DFT results

Formula; Space group; System; Theory; Result; experimental value
monoclinic Cu3Ag6Pd3Sn4; Cm; -; r²SCAN; "DOS near EF (about ±0.4 eV) 0.322 states/eV per atom; mixing energy relative to Cu3Ag3Sn2 and Ag3Pd3Sn2 in the Pmm2 structure -14.46 meV/atom"; -
triclinic NiBiAsO5; P-1; neutral Ni-on-As antisite defect, 32 atoms per supercell; DD-r2SCANH; "calculated energy gap between occupied and unoccupied states 1.715 eV; net spin magnetic moment per cell 9 μB; maximum local spin moment 1.979 μB"; -
trigonal RbFeO6I (11-20); P312; 10.1 Å thin film; HSE; conduction band minimum below the vacuum level 6.06 eV; -
rock-salt CdS; Fm-3m; -; r²SCAN; "G_VRH 38.72 GPa; polycrystalline Young's modulus (Hill) 100.4 GPa; C11 137.0 GPa; C12 55.23 GPa; C44 37.33 GPa; isotropic Poisson ratio (VRH) 0.297"; CdS (hexagonal, P63mc): shear modulus 15 GPa (293 K, polycrystal average from single-crystal data), Young's modulus 42 GPa (polycrystal, 293 K), Poisson's ratio 0.38 (polycrystal, 293 K)